Computed values

Compound, System, Functional, Remark, Ground-state partial charge on Ru from Bader analysis [e], Bader charge of Ru with the core hole (hole charge included) [e]
0.25 ML O(hcp)/Ru(0001)-(2×2), "surface Ru atom (bonded to 9 Ru, and to 2 C of the adsorbate; 1.2 Å below the adsorbate-free surface's top heavy atom) beside the adsorbed product of the step RuCp2 → C10H9Ru* + H* (RuCp2 dissociates at a C-H bond of a ring), coverage 0.99 × 10¹⁴ cm⁻²", r2SCAN on r2SCAN+rVV10 geometries, the product may have lower forms, 0.09, -0.20
bare RuAl(110), "surface Ru atom (bonded to 6 Al and 4 Ru, and to 2 Cl of the adsorbate; 0.1 Å above the adsorbate-free surface's top heavy atom) beside reacted Si2Cl6 (split into Cl3Si2 (on Ru) and 3 × Cl (on Al and Ru)), coverage 1.00 per nm²", r2SCAN on r2SCAN+rVV10 geometries, other products may be lower, -1.23, -1.14